DFT results

[PBEsol] cubic perovskite YAlO3 in Pm-3m: E_f = -3.31 eV per atom; vs observed: YAlO3 (perovskite, Pnma): formation enthalpy = -1813.4 kJ/mol (298 K)